DFT results

bare Co(0001) slab, reaction Ti(NMe2)4 → Ti(NMe2)3* + NMe2* (Ti(NMe2)4 = tetrakis(dimethylamido)titanium), 0.84 nm² cell; r2SCAN+rVV10 (remark: crowded by its periodic images; the saddle may be that of another motion); Ti-N distance at the transition state (a bond that the reaction breaks): 3.24 Å; lower bound on the transition state's imaginary frequency: 52 cm-1